DFT results

RhPtCu2Al2 [Fmm2] / TM (remark: doubtful: it includes the strain energy of another functional's geometry) / enthalpy of formation: -0.17 eV atom⁻¹
Y2IrPd3 [R-3m] / rSCAN (remark: doubtful: it includes the strain energy of another functional's geometry) / enthalpy of formation: -0.79 eV atom⁻¹
CaCl<sub>6</sub>Hf [R-3] / WC (remark: doubtful: it includes the strain energy of another functional's geometry) / enthalpy of formation: -2.08 eV atom⁻¹
LaO<sub>6</sub>Sn<sub>2</sub>Ta [R-3] / HSE06 / enthalpy of formation: -2.36 eV atom⁻¹